{"formula": "ordered Mg₀.₅Zn₀.₅O", "sg": "Pmn2₁, No. 31", "case": "(001) plane strained biaxially by +1.6%", "xc": "MACE-MPA-0 (machine-learned potential)", "strain energy Es [meV/atom]": 2.705, "average in-plane stress (σxx + σyy)/2 (tensile > 0) [GPa]": 2.099}
{"formula": "KPt2P2", "sg": "I4/mmm", "xc": "hybrid DFT (HSE06)", "atomic volume [Å³ per atom]": 22.3}
{"formula": "Ga₂InB₂P₅", "sg": "R3m, No. 160", "xc": "DFT (r2SCAN)", "unit cell dimension a [Å]": 3.657, "c [Å]": 45.92, "mass per unit volume [g/cm3]": 4.034, "avg. NN distance rNN [Å]": 2.151}
{"formula": "KGeO6I", "sg": "P312", "xc": "DFT (PBEsol)", "lowest zone-center optical phonon frequency (negative if imaginary) [cm^-1]": 103.4, "⟨ε∞⟩": 3.139, "polarization-averaged long-wavelength refractive index": 1.772, "birefringence Δn (ne − no)": -0.301}